First-principles data

The (001) surface of Sn3Se4 in C2/m (6.2 Å film) was studied in r²SCAN, where its electron affinity equals 4.05 eV.
Within PBEsol, Ti2Ru4SnGe in P4/mmm is found to have an average volume per atom of 14.3 Å³ per atom.
Within TASK, Ru at the Cd position in cinnabar CdTe in P3121 (1 in 12) is found to have a total spin moment m_s of the cell of 2.002 μB and a largest local spin magnetic moment μ_spin of 1.537 μB.
Within HSE06, O4Rb4Rh in C2/m is found to have a calculated bandgap of 2.52 eV.
Al3Mn4Zn in I4/mmm was studied in MACE-MPA-0 (machine-learned potential), where its formation energy per atom equals -0.22 eV atom⁻¹.
Within HSE06, CuScSe2SnTe in Cmcm is found to have a calculated bandgap of 0.38 eV.
As substituting for Se (site 2 of 2) in Pb3SSeTe in P3m1 (1 in 6) was studied in HSE06 (remark: doubtful), where its total spin moment m_s of the cell equals 0.500 μB and its largest local spin magnetic moment μ_spin equals 0.031 μB.
Within PBEsol, Ag2MgSrZn in C2 is found to have an average volume per atom of 22.3 Å³ per atom.